crystal  system  theory  minimum Al–Al distance within the cluster [Å]  shortest bond length to surface Te [Å]  Hirshfeld-partitioned net spin moment on the supported cluster [Bohr magnetons]  cluster–substrate binding energy excluding the relaxation of the detached cluster (positive = bound) [eV]
Al_6 on single-layer MoTe$_2$  most stable isomer lying flat on the surface  r2SCAN+rVV10  2.53  2.73  0.0  2.45